Computed values

Q: What does r²SCAN give for Rh2HfMg (space group P4/mmm, #123)?
A: The mean Bader charge (Mg) is 1.59 e, the mean Bader charge (Hf) is 1.61 e and the mean Bader charge (Rh) is -1.60 e.

Task: estimate the r²SCAN result for TlLa2Ge2 (space group P4/mbm, #127).
Answer: mean Bader charge (La) 1.44 e, mean Bader charge (Tl) -0.55 e and mean Bader charge (Ge) -1.16 e

Q: What does r²SCAN give for ZnMg2Ba (space group R3m, #160)?
A: The mean Bader charge (Ba) is 1.11 e, the mean Bader charge (Mg) is 0.84 e and the mean Bader charge (Zn) is -2.80 e.

Task: estimate the r²SCAN result for PuAgNaS3 (space group P21/m, #11).
Answer: mean Bader charge (Na) 0.87 e, mean Bader charge (Ag) 0.42 e, mean Bader charge (Pu) 1.94 e and mean Bader charge (S) -1.08 e

Q: What does r²SCAN+rVV10 give for BiKRb2Br6 (space group P21/c, #14)?
A: The mean Bader charge (Rb) is 0.86 e, the mean Bader charge (K) is 0.84 e, the mean Bader charge (Bi) is 1.55 e and the mean Bader charge (Br) is -0.68 e.

Task: estimate the r²SCAN+rVV10 result for C11H11BrO2 (space group P-1).
Answer: mean Bader charge (C) 0.16 e, mean Bader charge (H) 0.07 e, mean Bader charge (O) -1.20 e and mean Bader charge (Br) -0.20 e

Q: What does r²SCAN give for FeMn (space group C2/m, #12)?
A: The mean Bader charge (Mn) is 0.18 e and the mean Bader charge (Fe) is -0.18 e.

Q: What does r²SCAN give for PdIr2Ca8 (space group Cm, #8)?
A: The mean Bader charge (Ca) is 1.15 e, the mean Bader charge (Ir) is -3.38 e and the mean Bader charge (Pd) is -2.43 e.

Q: What does r²SCAN give for TiB (space group Cmcm, #63)?
A: The mean Bader charge (Ti) is 1.34 e and the mean Bader charge (B) is -1.34 e.

Task: estimate the r²SCAN+rVV10 result for La2(C3H2O6)3·6H2O (space group R32, #155).
Answer: mean Bader charge (La) 2.35 e, mean Bader charge (H) 0.65 e, mean Bader charge (C) 1.55 e and mean Bader charge (O) -1.26 e

Q: What does r²SCAN+rVV10 give for MgCsSbTe3 (space group P21/m, #11)?
A: The mean Bader charge (Cs) is 0.78 e, the mean Bader charge (Mg) is 1.59 e, the mean Bader charge (Sb) is 0.68 e and the mean Bader charge (Te) is -1.02 e.

Q: What does r²SCAN give for Y3Ba3NaSi6O20 (space group Ama2, #40)?
A: The mean Bader charge (Na) is 0.90 e, the mean Bader charge (Ba) is 1.66 e, the mean Bader charge (Y) is 2.30 e, the mean Bader charge (Si) is 3.31 e and the mean Bader charge (O) is -1.63 e.

Q: What does r²SCAN+U give for VNiMg14O16 (space group P4/mmm, #123)?
A: The mean Bader charge (Mg) is 1.74 e, the mean Bader charge (Ni) is 1.24 e, the mean Bader charge (V) is 1.45 e and the mean Bader charge (O) is -1.69 e.

Q: What does r²SCAN give for PtMnCaGe2 (space group I-4m2, #119)?
A: The mean Bader charge (Ca) is 1.41 e, the mean Bader charge (Mn) is 0.70 e, the mean Bader charge (Pt) is -1.15 e and the mean Bader charge (Ge) is -0.48 e.

Task: estimate the r²SCAN result for RhPtGe4 (space group C2/c).
Answer: mean Bader charge (Rh) -0.60 e, mean Bader charge (Pt) -0.87 e and mean Bader charge (Ge) 0.37 e

Q: What does r²SCAN give for Ni2Y5Sb (space group I4/mcm, #140)?
A: The mean Bader charge (Y) is 1.32 e, the mean Bader charge (Ni) is -2.13 e and the mean Bader charge (Sb) is -2.21 e.